Simulation summary

Compound & Space group & System & Method & Remark & Result \\
\hline
Zr2Ti19Al39 & Pmmm & interstitial H & r2SCAN meta-GGA & - & interstitial hydrogen binding energy 1.04 eV; effective volume of one added hydrogen atom 0.2 Å3; Δμ$_{tot}$ of the cell upon incorporation of a single H atom 0.25 Bohr magnetons \\
Sn$_4$CdTe$_5$ & Immm, No. 71 & H$_{i}$ & r2SCAN+rVV10 & - & interstitial hydrogen binding energy -1.12 eV; effective volume of one added hydrogen atom 13.3 Å3; Δμ$_{tot}$ of the cell upon incorporation of a single H atom 0.00 Bohr magnetons \\
ScLuP$_2$ & P4/mmm, No. 123 & H$_{i}$ & r2SCAN meta-GGA & - & interstitial hydrogen binding energy -0.97 eV; effective volume of one added hydrogen atom 1.7 Å3; Δμ$_{tot}$ of the cell upon incorporation of a single H atom 0.00 Bohr magnetons \\
Pd$_2$RhCa$_3$Sr$_3$ & P-62m, No. 189 & H$_{i}$ & r2SCAN meta-GGA & - & interstitial hydrogen binding energy 0.81 eV; effective volume of one added hydrogen atom 1.8 Å3; Δμ$_{tot}$ of the cell upon incorporation of a single H atom 0.00 Bohr magnetons \\
Pd$_5$Rh & P-3m1, No. 164 & H$_{i}$ & r2SCAN meta-GGA & in a cell of 24 atoms & interstitial hydrogen binding energy 0.07 eV; effective volume of one added hydrogen atom 2.3 Å3 \\
Al$_2$Ni$_5$Co & I4/mmm, No. 139 & H$_{i}$ & r2SCAN meta-GGA & - & interstitial hydrogen binding energy 0.22 eV; effective volume of one added hydrogen atom 1.9 Å3; Δμ$_{tot}$ of the cell upon incorporation of a single H atom -0.78 Bohr magnetons; net moment loss −ΔM on addition of one H atom 0.78 Bohr magnetons \\
Al$_7$C$_3$N$_3$ & P6$_3$mc, No. 186 & H$_{i}$ & r2SCAN meta-GGA & - & interstitial hydrogen binding energy -0.25 eV; effective volume of one added hydrogen atom 0.8 Å3; Δμ$_{tot}$ of the cell upon incorporation of a single H atom 0.00 Bohr magnetons \\
In$_2$PtPd & Fm-3m, No. 225 & H$_{i}$ & r2SCAN meta-GGA & - & interstitial hydrogen binding energy -0.87 eV; effective volume of one added hydrogen atom 6.4 Å3; Δμ$_{tot}$ of the cell upon incorporation of a single H atom 0.00 Bohr magnetons \\
Sn$_5$Pd$_6$ & C2/c, No. 15 & H$_{i}$ & r2SCAN meta-GGA & - & interstitial hydrogen binding energy -0.55 eV; effective volume of one added hydrogen atom 2.5 Å3; Δμ$_{tot}$ of the cell upon incorporation of a single H atom 0.00 Bohr magnetons \\
L12 Ni3Pt & Pm-3m & interstitial H & r2SCAN meta-GGA & - & interstitial hydrogen binding energy -0.17 eV; effective volume of one added hydrogen atom 1.8 Å3; Δμ$_{tot}$ of the cell upon incorporation of a single H atom -0.92 Bohr magnetons; net moment loss −ΔM on addition of one H atom 0.92 Bohr magnetons \\
Sn$_2$Pd & Fm-3m, No. 225 & H$_{i}$ & r2SCAN meta-GGA & - & interstitial hydrogen binding energy -1.03 eV; effective volume of one added hydrogen atom 7.3 Å3; Δμ$_{tot}$ of the cell upon incorporation of a single H atom 0.00 Bohr magnetons \\
VTaC & P3m1, No. 156 & H$_{i}$ & r2SCAN meta-GGA & - & interstitial hydrogen binding energy 0.40 eV; effective volume of one added hydrogen atom 2.0 Å3; Δμ$_{tot}$ of the cell upon incorporation of a single H atom 0.00 Bohr magnetons \\
BeCoW & Imma, No. 74 & H$_{i}$ & r2SCAN meta-GGA & - & interstitial hydrogen binding energy -0.48 eV; effective volume of one added hydrogen atom 2.9 Å3; Δμ$_{tot}$ of the cell upon incorporation of a single H atom -0.56 Bohr magnetons \\
PdSnTe & Pbca & interstitial H & r2SCAN meta-GGA & - & interstitial hydrogen binding energy -0.71 eV; effective volume of one added hydrogen atom 7.6 Å3; Δμ$_{tot}$ of the cell upon incorporation of a single H atom 0.00 Bohr magnetons \\
VTaC$_2$ & I4$_1$/amd, No. 141 & H$_{i}$ & r2SCAN meta-GGA & in a cell of 16 atoms & interstitial hydrogen binding energy -1.40 eV; effective volume of one added hydrogen atom 3.6 Å3 \\
Hf26N35 & C2/m & interstitial H & r2SCAN meta-GGA & - & interstitial hydrogen binding energy 2.56 eV; effective volume of one added hydrogen atom -0.1 Å3; Δμ$_{tot}$ of the cell upon incorporation of a single H atom 0.48 Bohr magnetons \\